With PBE0, we obtain for a Sr dopant on a Hf site paired with an Al dopant on a Hf site (SrHf–AlHf) in HfO2 (No. 29) (remark: the host may rearrange around Al_Hf–Sr_Hf(+3)) a metastable (3+/2+) charge transition level above the VBM of 0.83 eV.

With r2SCAN+rVV10, we obtain for a (110) slab of MnRb2Te2 (No. 72) (top layer Rb, then Te) a depth of empty surface states below the conduction band minimum of 0.24 eV and a mean in-plane tensile surface stress of 0.1 N/m.

Calculations on a Ge dopant on an In site (GeIn) in bixbyite In2O3 with DFT-HSE06 yield a total magnetic moment in charge state +1 of 0 μB.

Calculations on a (001) slab of BaCu2P4 (No. 70) (top layer a half-occupied layer of Ba, then 2 P) with DFT-r2SCAN yield an outward shift δz of outer Ba atoms with respect to mid-slab of -0.41 Å.